Simulation summary

DFT (PBEsol) predicts that the PtFe3 (100) surface (I4/mmm, tetragonal) (5.5 Å film) has a surface energy σ of 2.55 J/m2.